| compound | space group | case | method | result | experimental value |
|---|---|---|---|---|---|
| tetragonal cesium superoxide | - | - | revPBE | heat of formation -0.9 eV/atom | formation enthalpy = -278 kJ/mol (tetragonal) |
| GaSb (gallium antimonide) | - | +1.2% isotropic strain within the (001) plane | LAK | atomic volume 31 Å3/atom | - |
| NaNCO | R3m | at a pressure of 8 GPa | GW (G₀W₀@PBE) | theoretical Eg 7.9 eV | - |
| half-Heusler FeTaSb | F-43m | - | TPSS | orientationally averaged effective hole mass (harmonic average) 0.929 m0; Hill-averaged shear modulus GH 94.48 GPa; VRH Young's modulus 242.6 GPa; C11 348.5 GPa; C12 106.6 GPa | - |